Y$_3$NiPd$_2$ in P2$_1$/m by DFT-r2SCAN => nearest-neighbour Ni–Pd distance 2.76 Å, shortest Pd–Pd distance 2.85 Å, nearest-neighbour Y–Pd distance 2.89 Å
Na2Mn2TaSe6 in C2/m by DFT-r2SCAN => nearest-neighbour Ta–Se distance 2.56 Å, nearest-neighbour Mn–Se distance 2.60 Å, nearest-neighbour Na–Se distance 2.96 Å